AlNbSe2Te2, 2D form by optB88-vdW => work function 5.11 eV
AuGaSSe, 2D form by rSCAN (remark: doubtful) => work function 5.56 eV